Relaxed structures from a DFT study of a Ge vacancy near the interface of SiO2 on Si0.75Ge0.25(110) strained to Si

They can include metastable forms and reference structures, such as a clean host or a free molecule. Learned potentials proposed many of the starting structures, and made any amorphous part.

A periodic cell (Ge23H6O73Si128), relaxed in r2SCAN:
230
Lattice="10.8886 0 0 0 11.5491 0 -0.1192 0.8476 31.2664" pbc="T T T"
Si 1.513 4.123 0.547
Si 1.494 0.351 0.623
Si 7.939 2.19 0.646
Si 7.978 6.112 0.631
Si 2.867 6.065 0.69
Si 1.469 7.929 0.663
Si 2.73 9.913 0.715
Si 2.902 2.231 0.774
Si 6.692 4.168 0.834
Si 6.717 8.067 0.846
Si 8.073 9.97 0.81
Si 6.632 0.25 0.866
Si 0.009 0.348 2.517
Si 9.499 2.246 2.47
Si 0.022 4.165 2.459
Si 9.5 6.072 2.471
Ge 0.021 7.998 2.58
Si 9.542 9.971 2.625
Si 4.03 6.092 2.723
Si 3.99 9.951 2.707
Si 5.348 0.295 2.796
Si 4.045 2.227 2.792
Ge 5.407 4.168 2.806
Ge 5.397 8.04 2.799
Si 8.163 2.249 4.482
Si 1.282 4.216 4.498
Si 8.201 6.102 4.5
Si 1.237 0.327 4.559
Si 6.785 0.346 4.632
Si 2.667 6.104 4.612
Si 1.3 8.002 4.622
Ge 8.185 9.961 4.609
Ge 2.614 2.256 4.654
Si 6.858 4.185 4.655
Si 6.824 8.005 4.68
Ge 2.646 9.96 4.653
Si 10.847 0.313 6.531
Ge 9.462 2.237 6.506
Si 5.471 4.212 6.547
Ge 10.862 4.219 6.504
Si 4.082 6.112 6.51
Si 9.49 6.161 6.478
Si 5.463 0.326 6.581
Ge 4.078 2.274 6.599
Si 5.434 8.043 6.583
Si 10.859 8.052 6.559
Si 4.082 9.971 6.584
Si 9.505 9.958 6.594
Ge 8.119 6.148 8.443
Ge 1.337 0.348 8.5
Si 6.791 0.344 8.519
Si 2.7 2.294 8.54
Si 8.124 2.269 8.504
Si 1.337 4.184 8.483
Si 6.773 4.181 8.481
Ge 2.708 6.135 8.47
Si 1.338 8.082 8.483
Si 2.737 9.963 8.526
Si 8.146 9.975 8.522
Si 6.731 8.093 8.552
Si 9.492 2.279 10.439
Si -0.003 4.167 10.414
Ge 5.387 4.22 10.416
Si 4.055 6.178 10.427
Ge 9.561 6.154 10.408
Si 0.041 8.113 10.449
Si 9.522 9.985 10.439
Si -0.038 0.363 10.481
Ge 5.415 0.36 10.485
Si 4 2.281 10.479
Si 5.398 8.092 10.512
Si 4.003 9.99 10.52
Si 6.766 4.191 12.336
Si 6.801 0.385 12.442
Si 2.682 2.259 12.427
Si 8.128 2.312 12.375
Si 1.307 4.164 12.367
Ge 2.675 6.131 12.364
Ge 8.147 6.14 12.384
Si 1.356 8.132 12.42
Si 6.757 8.081 12.439
Ge 8.174 9.989 12.412
Si 1.235 0.412 12.48
Si 2.687 10.063 12.501
Si 4.114 2.216 14.306
Si 5.478 4.124 14.278
Si -0.031 4.254 14.299
Ge 4.142 6.121 14.31
Si 9.584 6.221 14.286
Si 0.019 8.124 14.345
Si 5.442 8.098 14.393
Si 4.106 10.034 14.434
Si 9.483 9.977 14.417
Si 5.565 11.933 14.442
Ge 10.689 0.49 14.507
Ge 9.149 2.575 14.56
Si 7.123 3.907 15.936
Si 1.5 4.121 16.082
Ge 8.113 6.068 16.141
Si 2.817 2.189 16.25
Si 2.761 6.057 16.221
Ge 1.359 8.012 16.342
Si 8.086 9.9 16.299
Si 1.36 11.893 16.348
Si 6.679 8.01 16.396
Si 2.742 9.974 16.377
Si 7.001 11.956 16.394
Si 5.724 3.968 17.934
Si 0.168 4.132 17.934
Si 4.184 5.832 18.049
Si 9.555 5.916 17.992
Si 4.239 2.169 18.134
Si 9.635 2.171 18.07
Si 10.718 7.932 18.218
Si 9.437 9.898 18.181
Si 5.551 11.764 18.22
Si 0.011 11.718 18.267
Si 5.275 7.883 18.369
Si 4.038 9.968 18.378
O 8.694 2.705 19.296
H 3.418 2.342 19.369
O 6.496 4.069 19.402
O 0.991 4.206 19.387
O 3.335 5.456 19.411
O 8.715 5.471 19.352
O 8.567 10.062 19.581
O 6.451 11.692 19.601
O 0.859 11.521 19.664
O 6.093 7.633 19.799
O 3.191 10.316 19.766
Si 8.039 4.092 19.865
Si 2.02 5.109 20.276
Si 0.447 7.809 20.455
Si 7.465 10.81 20.493
Si 1.817 10.6 20.596
O 1.323 6.476 20.777
O 1.191 9.158 20.962
H 10.066 7.717 21.199
Si 6.112 8.146 21.327
O 6.688 9.657 21.322
O 8.279 4.05 21.437
O 8.14 11.836 21.545
O 2.462 4.302 21.594
O 4.628 8.195 21.992
O 1.953 11.382 21.992
O 6.973 7.152 22.295
O 4.95 3.907 22.522
O 3.148 1.988 22.636
Si 3.361 3.587 22.703
Si 8.721 4.545 22.898
Si 7.723 0.783 23.027
O 6.63 1.964 23.001
O 9.183 6.106 22.975
Si 2.084 0.908 23.191
O 9.953 3.663 23.426
Si 8.103 7.218 23.473
O 0.716 1.658 23.633
Si 6.081 3.368 23.566
Si 4.448 8.303 23.601
O 8.421 8.812 23.645
O 9.04 1.223 23.828
O 7.358 4.346 23.768
O 7.022 11.114 23.788
O 3.208 9.245 23.982
Si 10.219 2.255 24.187
O 2.937 4.021 24.218
O 4.118 6.831 24.209
O 5.827 8.875 24.245
Si 7.238 9.658 24.408
O 2.643 11.717 24.518
H 0.364 9.106 24.827
O 0.771 9.974 24.85
O 5.336 3.248 25.01
O 7.839 6.8 25.036
Si 2.366 10.194 24.992
Si 3.885 3.77 25.52
Si 3.612 6.673 25.745
O 10.15 2.53 25.791
O 2.013 6.968 25.853
O 7.606 9.871 25.969
O 10.299 7.159 26.108
O 9.099 4.874 26.344
O 3.981 5.197 26.289
Si 8.826 6.465 26.28
H 6.69 12.219 26.445
O 3.252 2.659 26.491
O 2.858 9.955 26.52
O 4.394 7.799 26.59
Si 0.809 7.037 26.929
Si 9.484 3.428 26.963
Si 6.78 10.859 26.976
O 5.315 10.245 27.168
Si 4.086 9.233 27.282
O 8.142 2.799 27.631
O 8.152 7.044 27.628
O 1.387 1.305 27.797
Si 2.662 2.28 27.935
O 0.875 5.748 27.871
O 1.001 8.295 27.911
O 10.492 3.57 28.225
O 7.482 10.88 28.433
O 9.872 12.039 28.548
O 2.194 3.635 28.7
O 9.681 9.438 28.726
O 3.763 1.504 28.837
Si 0.809 4.46 28.821
O 3.865 8.869 28.847
O 7.418 4.967 28.933
Si 7.473 3.367 28.997
Si 7.451 6.566 28.997
Si 0.545 12.132 28.967
O 5.944 2.87 29.083
O 5.941 7.154 29.094
Si 0.356 9.19 29.072
O 1.115 10.622 29.136
Si 8.933 10.828 29.094
Si 4.81 2.093 29.918
Si 4.784 7.995 29.86
O 8.321 2.924 30.32
O 8.338 7.011 30.293
O 0.664 1.347 30.394
O 0.572 4.882 30.365
O 0.477 8.533 30.543
O 3.803 6.992 30.675
O 8.852 10.94 30.699
O 5.525 0.939 30.796
H 3.562 10.779 30.846
O 3.998 3.08 30.911
O 5.523 9.026 30.861
H 5.603 5.056 30.98

A periodic cell (Ge23H6O73Si128, charge +1, net moment 1 μB), relaxed in r2SCAN:
230
Lattice="10.8886 0 0 0 11.5491 0 -0.1192 0.8476 31.2664" pbc="T T T"
Si 1.521 0.335 0.619
Si 1.541 4.103 0.55
Si 7.998 6.1 0.607
Si 7.958 2.179 0.662
Si 2.894 6.049 0.681
Si 1.496 7.913 0.658
Si 2.756 9.896 0.718
Si 2.93 2.212 0.787
Si 6.712 4.158 0.839
Si 6.737 8.054 0.831
Si 8.101 9.954 0.797
Si 6.659 0.233 0.875
Si 0.028 0.321 2.512
Si 9.516 2.222 2.496
Si 0.043 4.138 2.464
Si 9.516 6.045 2.462
Ge 0.042 7.968 2.576
Si 9.563 9.943 2.621
Si 4.052 6.064 2.723
Si 4.012 9.926 2.712
Si 5.376 0.265 2.808
Si 4.074 2.202 2.804
Ge 5.436 4.142 2.819
Ge 5.422 8.011 2.793
Si 8.185 2.215 4.521
Si 1.298 4.183 4.507
Si 8.223 6.066 4.499
Si 1.252 0.296 4.557
Si 6.808 0.312 4.647
Si 2.688 6.065 4.617
Si 1.318 7.966 4.622
Ge 8.208 9.921 4.609
Ge 2.632 2.22 4.658
Si 6.878 4.154 4.678
Si 6.84 7.969 4.681
Ge 2.663 9.925 4.654
Si -0.024 0.271 6.533
Ge -0.007 4.172 6.52
Si 4.093 6.064 6.528
Si 9.509 6.118 6.481
Si 5.478 0.284 6.587
Ge 4.088 2.235 6.608
Ge 9.474 2.197 6.567
Si 5.489 4.164 6.573
Si -0.004 8.003 6.566
Si 5.444 7.996 6.583
Si 4.093 9.931 6.588
Si 9.524 9.915 6.599
Ge 8.127 6.092 8.436
Ge 1.347 0.307 8.502
Si 6.801 0.301 8.53
Si 1.337 4.13 8.513
Si 6.784 4.13 8.519
Ge 2.729 6.067 8.501
Si 1.357 8.028 8.501
Si 6.741 8.039 8.548
Si 2.751 9.914 8.532
Si 8.153 9.921 8.518
Si 2.718 2.247 8.552
Si 8.139 2.217 8.593
Si -0.017 4.108 10.447
Ge 9.547 6.092 10.406
Si 0.022 8.044 10.441
Si 9.523 9.94 10.435
Si -0.036 0.313 10.475
Ge 5.431 0.314 10.491
Si 4.014 2.239 10.498
Ge 5.438 4.144 10.487
Si 4.074 6.107 10.473
Si 5.418 8.023 10.51
Si 4.03 9.923 10.517
Si 9.474 2.225 10.595
Si 2.658 2.223 12.414
Si 1.272 4.116 12.405
Ge 2.653 6.075 12.385
Ge 8.155 6.087 12.395
Si 6.774 8.035 12.434
Si 1.302 8.059 12.422
Ge 8.18 9.943 12.406
Si 1.283 11.877 12.421
Si 6.805 0.342 12.463
Si 6.806 4.129 12.451
Si 2.667 9.952 12.451
Si 8.171 2.238 12.654
Si 4.043 2.207 14.307
Si 5.415 4.099 14.322
Ge 4.122 6.131 14.334
Si 9.551 6.116 14.314
Si 5.391 11.854 14.32
Si -0.007 4.175 14.392
Si -0.019 8.035 14.366
Si 5.458 8.075 14.378
Si 4.029 9.937 14.386
Si 9.493 9.932 14.401
Ge -0.041 11.893 14.443
Ge 9.401 2.345 14.971
Si 1.554 4.178 16.14
Si 6.746 4.069 16.207
Ge 8.069 6.05 16.165
Si 2.808 2.203 16.284
Si 2.791 6.103 16.27
Si 8.065 9.977 16.259
Si 6.66 11.844 16.261
Si 1.417 11.86 16.326
Ge 1.327 8.011 16.357
Si 6.667 8.058 16.394
Si 2.749 9.934 16.367
Si 9.755 2.404 17.775
Si 0.247 4.29 18.002
Si 9.525 5.987 17.998
Si 9.408 10.003 18.146
Si 5.503 4.087 18.214
Si 4.074 5.99 18.207
Si 10.661 8.011 18.203
Si -0.032 11.838 18.17
Si 4.117 2.207 18.251
Si 5.449 11.821 18.257
Si 5.289 7.967 18.381
Si 3.976 9.996 18.392
O 8.53 2.817 18.812
O 8.637 5.519 19.311
H 3.188 2.241 19.419
O 0.995 4.374 19.48
O 6.454 11.729 19.55
O 6.433 4.111 19.584
O 3.154 5.887 19.561
O 8.562 10.123 19.553
O 0.774 11.696 19.606
O 3.025 10.312 19.706
Si 8.041 4.075 19.757
O 6.135 7.7 19.778
Si 1.902 5.346 20.424
Si 0.241 7.948 20.485
Si 1.68 10.712 20.543
Si 7.458 10.859 20.472
O 1.058 6.619 20.948
O 0.955 9.327 20.938
H 9.802 7.915 21.12
O 8.546 3.875 21.268
Si 6.127 8.189 21.318
O 6.688 9.708 21.304
O 8.127 11.897 21.509
O 2.418 4.522 21.697
O 1.914 11.468 21.931
O 4.639 8.227 21.971
O 6.976 7.172 22.259
O 4.9 3.938 22.48
O 3.038 2.098 22.559
Si 3.311 3.678 22.721
Si 8.786 4.511 22.744
O 9.188 6.09 22.807
Si 7.691 0.809 23.003
O 6.544 1.939 22.954
Si 2.054 0.965 23.153
O 9.984 3.707 23.448
Si 8.14 7.187 23.406
Si 6.064 3.387 23.477
O 7.364 4.346 23.517
O 0.673 1.643 23.645
Si 4.467 8.322 23.586
O 8.453 8.783 23.613
O 8.979 1.31 23.806
O 7.063 11.098 23.756
O 3.242 9.282 23.967
Si 10.198 2.282 24.192
O 4.123 6.849 24.187
O 5.861 8.869 24.22
O 2.952 4.039 24.267
Si 7.279 9.641 24.378
O 2.69 11.767 24.443
O 0.814 10.044 24.824
H 0.399 9.18 24.865
O 5.4 3.325 24.963
O 7.911 6.73 24.962
Si 2.41 10.255 24.962
Si 3.952 3.8 25.532
Si 3.637 6.691 25.732
O 10.15 2.513 25.799
O 2.035 6.95 25.849
O 7.646 9.855 25.939
O 10.322 7.14 26.11
O 4.044 5.23 26.294
Si 8.851 6.439 26.254
O 9.114 4.851 26.357
H 6.756 12.212 26.405
O 3.362 2.671 26.513
O 2.903 10.021 26.493
O 4.407 7.839 26.557
Si 0.835 7.028 26.927
Si 6.832 10.856 26.946
Si 9.505 3.412 26.978
O 5.361 10.26 27.155
Si 4.115 9.269 27.259
O 8.138 7.027 27.582
O 8.171 2.782 27.66
O 1.439 1.312 27.782
Si 2.717 2.285 27.933
O 0.895 5.757 27.895
O 1.039 8.305 27.885
O 10.531 3.557 28.226
O 7.534 10.88 28.404
O 9.922 12.039 28.543
O 2.236 3.641 28.689
O 9.725 9.438 28.724
Si 0.843 4.452 28.821
O 3.893 8.888 28.824
O 3.791 1.494 28.855
O 7.438 4.96 28.94
Si 7.501 3.361 29.017
Si 7.459 6.56 28.968
Si 0.597 12.133 28.951
O 5.976 2.858 29.112
O 5.949 7.146 29.074
Si 0.402 9.191 29.058
O 1.164 10.621 29.126
Si 8.976 10.83 29.08
Si 4.798 7.999 29.836
Si 4.838 2.077 29.935
O 8.353 2.927 30.344
O 8.346 7.014 30.268
O 0.715 1.343 30.384
O 0.603 4.853 30.373
O 0.524 8.524 30.527
O 3.813 7.001 30.657
O 8.875 10.941 30.688
O 5.545 0.919 30.815
O 5.544 9.015 30.849
O 4.027 3.065 30.931
H 3.593 10.76 30.854
H 5.606 5.037 30.999

A periodic cell (Ge23H6O73Si128, charge +2), relaxed in r2SCAN:
230
Lattice="10.8886 0 0 0 11.5491 0 -0.1192 0.8476 31.2664" pbc="T T T"
Si 1.538 4.096 0.533
Si 1.52 0.329 0.6
Si 7.959 2.171 0.645
Si 7.999 6.093 0.593
Si 1.494 7.907 0.641
Si 2.895 6.039 0.667
Si 2.758 9.887 0.699
Si 2.932 2.204 0.771
Si 6.711 4.153 0.824
Si 6.734 8.051 0.817
Si 8.103 9.95 0.781
Si 6.654 0.228 0.862
Si 0.031 0.314 2.498
Si 9.514 2.218 2.481
Si 0.044 4.13 2.45
Si 9.514 6.042 2.45
Ge 0.043 7.96 2.562
Si 9.561 9.94 2.608
Si 4.05 6.062 2.711
Si 4.006 9.922 2.697
Si 5.374 0.257 2.797
Si 4.069 2.2 2.792
Ge 5.44 4.133 2.805
Ge 5.424 8.004 2.783
Si 1.248 0.296 4.543
Si 8.184 2.209 4.503
Si 1.293 4.184 4.493
Si 8.224 6.061 4.485
Si 6.803 0.312 4.636
Ge 2.633 2.214 4.648
Si 2.689 6.059 4.605
Si 1.314 7.966 4.609
Ge 2.664 9.918 4.642
Ge 8.209 9.915 4.596
Si 6.874 4.154 4.67
Si 6.836 7.97 4.674
Si -0.025 0.266 6.52
Ge -0.008 4.167 6.508
Si 4.086 6.067 6.521
Si 9.505 6.121 6.47
Si 5.475 0.281 6.576
Ge 4.082 2.238 6.601
Ge 9.469 2.2 6.555
Si 5.487 4.161 6.564
Si -0.005 7.998 6.554
Si 5.442 7.994 6.576
Si 4.086 9.933 6.58
Si 9.52 9.916 6.589
Ge 8.127 6.091 8.427
Ge 1.338 0.315 8.494
Si 6.795 0.305 8.519
Si 2.714 2.248 8.544
Si 1.328 4.137 8.508
Si 6.78 4.135 8.511
Ge 2.724 6.067 8.492
Si 1.349 8.034 8.495
Si 6.736 8.043 8.542
Si 2.744 9.915 8.522
Si 8.152 9.921 8.509
Si 8.139 2.216 8.583
Si -0.024 4.111 10.442
Ge 9.538 6.1 10.403
Si 0.018 8.047 10.437
Si 9.517 9.947 10.429
Si -0.039 0.316 10.47
Ge 5.425 0.317 10.477
Si 4.007 2.248 10.494
Ge 5.437 4.146 10.479
Si 4.065 6.113 10.47
Si 5.411 8.026 10.502
Si 4.02 9.932 10.51
Si 9.466 2.232 10.588
Si 1.274 0.341 12.42
Si 6.805 0.35 12.444
Si 2.651 2.233 12.409
Si 1.257 4.123 12.405
Si 6.797 4.137 12.449
Ge 2.645 6.078 12.381
Ge 8.147 6.092 12.391
Si 6.765 8.042 12.427
Si 1.298 8.067 12.417
Ge 8.174 9.945 12.398
Si 2.658 9.963 12.442
Si 8.169 2.244 12.647
Si 4.032 2.225 14.307
Si 5.41 4.114 14.323
Ge 4.112 6.141 14.332
Si 9.541 6.124 14.311
Si 5.374 11.871 14.287
Si -0.025 4.179 14.393
Si -0.02 8.036 14.361
Si 5.45 8.083 14.371
Si 4.02 9.943 14.384
Si 9.495 9.936 14.385
Ge -0.051 11.902 14.441
Ge 9.379 2.346 14.991
Si 1.542 4.181 16.139
Si 6.745 4.072 16.207
Ge 8.068 6.056 16.165
Si 8.081 9.969 16.249
Si 6.613 11.77 16.239
Si 2.797 2.206 16.284
Si 2.782 6.106 16.268
Si 1.405 11.865 16.326
Ge 1.318 8.014 16.358
Si 6.653 8.059 16.39
Si 2.736 9.941 16.361
Si 9.755 2.403 17.797
Si 0.243 4.293 18.009
Si 9.519 5.988 18.004
Si 4.111 2.218 18.248
Si 5.499 4.097 18.214
Si 4.066 5.997 18.207
Si 10.658 8.009 18.21
Si 9.406 9.998 18.153
Si -0.036 11.835 18.178
Si 5.448 11.836 18.258
Si 5.288 7.97 18.382
Si 3.972 9.997 18.381
O 8.519 2.818 18.813
O 8.622 5.521 19.307
H 3.191 2.233 19.422
O 1.002 4.372 19.477
O 8.548 10.116 19.548
O 6.454 11.731 19.539
O 6.424 4.112 19.584
O 3.143 5.903 19.557
O 0.777 11.687 19.604
O 3.039 10.332 19.697
Si 8.032 4.077 19.763
O 6.133 7.703 19.773
Si 1.902 5.345 20.429
Si 0.245 7.948 20.495
Si 1.692 10.714 20.544
Si 7.452 10.859 20.473
O 0.985 9.318 20.929
O 1.047 6.61 20.953
H 9.806 7.938 21.129
O 8.546 3.877 21.267
Si 6.12 8.188 21.318
O 6.673 9.711 21.297
O 8.125 11.898 21.501
O 2.428 4.519 21.691
O 1.923 11.47 21.928
O 4.631 8.222 21.964
O 6.976 7.173 22.25
O 4.908 3.942 22.479
O 3.049 2.097 22.555
Si 3.321 3.678 22.721
Si 8.79 4.513 22.746
O 9.189 6.093 22.8
O 6.549 1.942 22.948
Si 7.695 0.811 22.999
Si 2.063 0.968 23.152
O 9.992 3.709 23.442
Si 8.138 7.188 23.4
Si 6.07 3.388 23.477
O 7.371 4.346 23.519
O 0.681 1.646 23.635
Si 4.462 8.32 23.581
O 8.45 8.783 23.607
O 7.066 11.099 23.749
O 8.986 1.311 23.794
O 3.236 9.278 23.961
Si 10.206 2.282 24.182
O 4.124 6.846 24.181
O 5.857 8.871 24.208
O 2.957 4.038 24.264
Si 7.275 9.642 24.372
O 2.693 11.766 24.442
H 0.391 9.185 24.847
O 0.809 10.048 24.818
O 5.404 3.323 24.963
O 7.907 6.729 24.955
Si 2.407 10.253 24.956
Si 3.957 3.799 25.53
Si 3.639 6.687 25.726
O 10.157 2.51 25.79
O 2.036 6.944 25.84
O 7.636 9.854 25.935
O 10.322 7.133 26.1
Si 8.85 6.434 26.243
O 9.11 4.846 26.347
O 4.048 5.228 26.293
H 6.743 12.212 26.402
O 3.366 2.669 26.509
O 2.897 10.018 26.488
O 4.406 7.837 26.551
Si 0.835 7.021 26.915
Si 6.823 10.855 26.941
Si 9.505 3.407 26.965
O 5.355 10.257 27.161
Si 4.109 9.266 27.252
O 8.171 2.776 27.647
O 8.139 7.021 27.573
O 1.439 1.304 27.772
Si 2.716 2.279 27.924
O 0.899 5.751 27.886
O 1.035 8.298 27.875
O 10.527 3.552 28.218
O 7.528 10.881 28.399
O 9.92 12.033 28.529
O 2.232 3.63 28.69
O 9.72 9.431 28.721
Si 0.84 4.446 28.807
O 3.884 8.879 28.818
O 3.787 1.486 28.851
O 7.44 4.954 28.942
Si 0.595 12.124 28.935
Si 7.504 3.354 29.002
Si 7.459 6.555 28.955
Si 0.398 9.183 29.045
O 5.979 2.85 29.105
O 5.949 7.138 29.067
O 1.159 10.613 29.124
Si 8.973 10.827 29.066
Si 4.794 7.99 29.821
Si 4.839 2.069 29.922
O 8.355 2.918 30.333
O 8.344 7.014 30.258
O 0.71 1.335 30.373
O 0.598 4.846 30.364
O 0.522 8.512 30.516
O 3.814 6.99 30.649
O 8.874 10.945 30.677
O 5.542 0.909 30.806
O 5.538 9.004 30.842
H 3.6 10.755 30.84
O 4.036 3.059 30.926
H 5.602 5.027 30.988

A periodic cell (Ge23H6O73Si128, charge -1, net moment 1 μB), relaxed in r2SCAN:
230
Lattice="10.8886 0 0 0 11.5491 0 -0.1192 0.8476 31.2664" pbc="T T T"
Si 1.51 0.323 0.629
Si 1.519 4.09 0.554
Si 7.98 6.085 0.621
Si 1.475 7.901 0.65
Si 7.944 2.163 0.663
Si 2.87 6.035 0.691
Si 2.741 9.88 0.722
Si 2.911 2.203 0.8
Si 6.722 8.04 0.838
Si 8.085 9.943 0.802
Si 6.637 0.218 0.869
Si 6.696 4.14 0.851
Si 0.014 0.296 2.516
Si 9.504 2.196 2.482
Si 0.029 4.116 2.469
Si 9.501 6.019 2.47
Ge 0.026 7.944 2.575
Si 9.545 9.918 2.627
Si 4.034 6.044 2.73
Si 3.998 9.899 2.714
Si 5.359 0.242 2.803
Si 4.059 2.179 2.813
Ge 5.418 4.123 2.831
Ge 5.41 7.989 2.8
Si 8.171 2.183 4.496
Si 1.291 4.15 4.514
Si 8.211 6.033 4.512
Si 1.245 0.26 4.562
Si 6.794 0.278 4.64
Si 2.679 6.036 4.63
Si 1.303 7.931 4.627
Ge 8.196 9.891 4.62
Ge 2.624 2.189 4.673
Si 6.864 4.119 4.689
Si 6.831 7.934 4.688
Ge 2.652 9.889 4.657
Si 10.858 0.231 6.537
Ge 9.469 2.155 6.519
Ge -0.014 4.136 6.527
Si 4.087 6.025 6.542
Si 9.497 6.072 6.495
Si 5.47 0.24 6.588
Ge 4.083 2.192 6.628
Si 5.481 4.128 6.596
Si -0.019 7.961 6.574
Si 5.443 7.955 6.596
Si 4.088 9.882 6.588
Si 9.517 9.873 6.608
Ge 1.351 0.248 8.504
Si 6.797 0.244 8.525
Si 8.134 2.17 8.518
Si 1.335 4.088 8.522
Si 6.778 4.08 8.545
Ge 2.725 6.026 8.519
Ge 8.128 6.042 8.464
Si 1.342 7.971 8.506
Si 2.741 9.852 8.526
Si 8.159 9.874 8.539
Si 2.706 2.204 8.572
Si 6.748 7.985 8.562
Ge 9.544 6.036 10.448
Si 4.008 2.185 10.517
Si 9.494 2.159 10.451
Si -0.008 4.059 10.461
Ge 5.428 4.097 10.528
Si 4.073 6.046 10.492
Si 0.04 7.979 10.476
Si 5.418 7.962 10.519
Si 4.024 9.845 10.502
Si 9.533 9.872 10.462
Si -0.022 11.804 10.478
Ge 5.401 11.793 10.474
Si 8.175 2.153 12.409
Si 1.276 4.056 12.443
Ge 8.133 6.029 12.44
Si 2.679 9.893 12.445
Ge 8.159 9.89 12.424
Si 1.323 11.811 12.426
Si 6.769 11.832 12.424
Si 2.689 2.182 12.466
Si 6.817 4.041 12.479
Ge 2.715 5.978 12.458
Si 1.345 7.967 12.456
Si 6.746 7.976 12.467
Si 4.094 2.171 14.376
Si 10.777 4.043 14.373
Ge 4.227 5.951 14.426
Si 9.526 6.037 14.369
Si -0.033 7.956 14.368
Si 5.397 8.018 14.407
Si 4.02 9.92 14.392
Si 9.495 9.854 14.41
Ge -0.055 11.834 14.399
Si 5.428 11.803 14.358
Si 5.648 3.941 14.525
Ge 9.242 2.143 14.563
Si 6.868 0.451 16.19
Si 1.404 4.116 16.184
Ge 8.043 6.08 16.243
Si 8.021 9.956 16.247
Si 2.777 2.213 16.327
Si 2.74 6.01 16.278
Ge 1.361 7.99 16.329
Si 6.639 8.051 16.393
Si 2.69 9.983 16.363
Si 1.322 11.914 16.361
Si 7.136 3.848 16.523
Si 9.056 3.023 18.038
Si 0.064 4.387 18.036
Si 9.486 6.185 18.079
Si 9.375 9.966 18.124
Si 5.511 11.84 18.132
Si 4.052 5.954 18.204
Si 10.737 8.092 18.206
Si 10.711 11.835 18.207
O 9.56 1.469 18.333
Si 4.161 2.214 18.258
Si 5.554 4.116 18.28
Si 5.214 7.98 18.36
Si 3.98 10.056 18.352
H 3.257 2.181 19.45
O 8.561 5.817 19.423
O 0.893 4.38 19.494
O 6.472 11.748 19.482
O 3.131 5.818 19.567
O 8.532 10.062 19.554
O 0.69 11.686 19.607
O 6.44 4.196 19.699
O 3.033 10.434 19.679
Si 8.073 4.284 19.779
O 6.058 7.721 19.778
Si 1.849 5.327 20.405
Si 7.439 10.867 20.419
Si 0.294 7.993 20.478
Si 1.677 10.761 20.514
O 1.065 6.635 20.95
O 1.047 9.345 20.983
H 9.863 7.993 21.136
O 8.598 4.018 21.292
Si 6.09 8.232 21.298
O 6.639 9.756 21.293
O 8.107 11.905 21.472
O 2.349 4.495 21.695
O 1.871 11.537 21.916
O 4.611 8.267 21.981
O 6.953 7.245 22.273
O 4.876 4.007 22.474
O 3.074 2.117 22.614
Si 3.292 3.714 22.716
Si 8.79 4.607 22.776
Si 7.681 0.864 22.944
O 6.552 2.014 22.895
O 9.185 6.186 22.875
Si 2.04 1.005 23.15
Si 6.057 3.448 23.444
Si 8.104 7.269 23.427
O 9.976 3.793 23.497
O 7.351 4.413 23.524
O 0.67 1.711 23.648
Si 4.447 8.364 23.587
O 8.419 8.866 23.633
O 8.983 1.366 23.733
O 7.042 11.188 23.754
O 3.203 9.303 23.97
Si 10.182 2.34 24.176
O 4.131 6.888 24.197
O 5.818 8.958 24.234
H 0.365 9.599 24.211
O 2.941 4.089 24.265
Si 7.237 9.73 24.378
O 2.624 11.768 24.445
O 5.39 3.343 24.934
O 7.854 6.806 24.983
O 0.808 9.877 25.015
Si 2.383 10.257 24.986
Si 3.95 3.826 25.516
Si 3.626 6.707 25.731
O 10.105 2.524 25.791
O 2.022 6.933 25.84
O 7.603 9.943 25.941
O 10.287 7.119 26.108
O 9.031 4.86 26.336
O 4.061 5.25 26.288
Si 8.806 6.46 26.253
O 3.357 2.693 26.496
O 2.905 10.07 26.512
H 6.646 12.259 26.457
O 4.373 7.862 26.568
Si 0.809 7.055 26.899
Si 9.463 3.435 26.964
Si 6.788 10.901 26.98
O 5.348 10.252 27.234
Si 4.085 9.28 27.291
O 8.112 7.041 27.595
O 8.147 2.783 27.66
O 1.422 1.335 27.77
Si 2.702 2.31 27.915
O 0.879 5.803 27.903
O 1.022 8.335 27.852
O 10.504 3.602 28.197
O 7.529 10.932 28.416
O 9.916 12.062 28.552
O 2.214 3.669 28.657
O 9.713 9.461 28.715
O 3.771 1.512 28.838
Si 0.821 4.484 28.806
O 3.849 8.873 28.846
O 7.417 4.96 28.932
Si 0.595 12.149 28.948
Si 7.478 3.362 29.018
Si 7.434 6.561 28.976
Si 0.392 9.205 29.038
O 5.95 2.867 29.108
O 5.92 7.14 29.075
O 1.158 10.635 29.106
Si 8.971 10.853 29.089
Si 4.814 2.082 29.933
Si 4.77 7.986 29.85
O 8.332 2.921 30.336
O 8.322 7.005 30.274
O 0.724 1.35 30.381
O 0.588 4.849 30.366
O 0.52 8.53 30.501
O 3.797 6.979 30.667
O 8.871 10.942 30.696
O 5.525 0.917 30.799
O 3.997 3.061 30.926
O 5.526 9.004 30.852
H 3.57 10.748 30.851
H 5.599 5.02 31.003
